(0 1 0) La2SnTe surface in Cmcm, No. 63 | DFT-r2SCAN | work function Φ 3.14 eV
(11-22) C40 NbSi2 surface | DFT-r2SCAN | work function Φ 4.48 eV [observed: NbSi2 (P6222): work function 4.19 eV (298 K)]
(2 1 2) ScAgSn2 surface in P4/mmm, No. 123 | DFT-r2SCAN | work function Φ 4.07 eV
(0 0 1) Hf2GaSb3 surface in P-4m2, No. 115 | DFT-r2SCAN | work function Φ 4.80 eV
TmIr2 in Fd-3m, (211) surface | DFT-r2SCAN | work function Φ 4.15 eV
(01-15) Ti2NbMo2 surface in R-3m, No. 166 | DFT-r2SCAN | work function Φ 4.49 eV
(1 0 1) HfZn2Al surface in P4/mmm, No. 123 | DFT-PBEsol | work function Φ 4.10 eV
(0 1 1) LiTa5Ru6 surface in Immm, No. 71 | DFT-r2SCAN | work function Φ 3.72 eV